First-principles data

formula, space group, case, method, result, experiment
CaCrBO4, Ccc2, -, PBE+U, highest spin moment of any atom 2.920 μB, -
CoSO4, Cmcm, at 4.5 GPa, PBE, highest spin moment of any atom 2.485 μB, "CoSO4 (α, Cmcm) at ambient pressure: ordered moment = 3.3 μB (for Co, 4.2 K)"
sodium magnesium vanadium oxide NaMgVO4, Cmcm, -, PBE+U, highest spin moment of any atom 0.000 μB, -
manganese zinc sulfide MnZnS2, Cm, "(010) biaxial strain, ε∥ = +1.5%, ε⊥ = 0", PW91, highest spin moment of any atom 4.360 μB, -
BaSrLaRuO6, R3, (0001) in-plane biaxial strain of -4.5%, PBE, highest spin moment of any atom 1.528 μB; strain energy 17.27 meV/atom; ⟨σ∥⟩ (tension positive) -3.967 GPa, -
barium vanadium oxide Ba2V2O7, Cmcm, -, r2SCAN, highest spin moment of any atom 0.000 μB, -
SrFe2ZrO6, P4/mmm, at 16 GPa, HSE06, highest spin moment of any atom 0.870 μB, -
lead nickel chloride PbNiCl4, C2/m, (100) in-plane biaxial strain of -4.5%, PBE, highest spin moment of any atom 1.464 μB, -